GeI2La2 (P-3m1) was studied in r²SCAN+rVV10, where its rms displacement along one axis at 0 K (La) equals 0.037 Å, its rms displacement along one axis at 0 K (Ge) equals 0.044 Å and its rms displacement along one axis at 0 K (I) equals 0.045 Å. Within r²SCAN+rVV10, Sr2CuCl6 (P21/c) is found to have a rms displacement along one axis at 0 K (Sr) of 0.047 Å, a rms displacement along one axis at 0 K (Cu) of 0.052 Å and a rms displacement along one axis at 0 K (Cl) of 0.060 Å. Within r²SCAN+rVV10, AuI4Li (P2_1/c) is found to have a rms displacement along one axis at 0 K (Li) of 0.116 Å, a rms displacement along one axis at 0 K (Au) of 0.038 Å and a rms displacement along one axis at 0 K (I) of 0.047 Å. GdO4Ta (P2/c) was studied in r²SCAN, where its rms displacement along one axis at 0 K (Gd) equals 0.030 Å, its rms displacement along one axis at 0 K (Ta) equals 0.027 Å and its rms displacement along one axis at 0 K (O) equals 0.054 Å. Within r²SCAN, Hg2Rh (P4/mmm) is found to have a rms displacement along one axis at 0 K (Rh) of 0.036 Å and a rms displacement along one axis at 0 K (Hg) of 0.036 Å. Within r²SCAN, CaGeO5Si (C2/c) is found to have a rms displacement along one axis at 0 K (Ca) of 0.049 Å, a rms displacement along one axis at 0 K (Ge) of 0.033 Å, a rms displacement along one axis at 0 K (Si) of 0.038 Å and a rms displacement along one axis at 0 K (O) of 0.053 Å. Within r²SCAN+rVV10, PbO-type FeSe is found to have a rms displacement along one axis at 0 K (Fe) of 0.047 Å and a rms displacement along one axis at 0 K (Se) of 0.044 Å. Na2S2O6·2H2O (Pnma) was studied in r²SCAN, where its rms displacement along one axis at 0 K (Na) equals 0.071 Å, its rms displacement along one axis at 0 K (H) equals 0.149 Å, its rms displacement along one axis at 0 K (S) equals 0.049 Å and its rms displacement along one axis at 0 K (O) equals 0.072 Å.